A neutral Al vacancy (site 1 of 3) in ScGa4Al3N8 [Cm] (32-atom cell) was studied in r²SCAN (remark: doubtful: the cell, or its vacuum, may be too small for this result), where its net spin magnetic moment per cell equals 1 Bohr magnetons and its max. atomic spin moment ms equals 0.316 Bohr magnetons.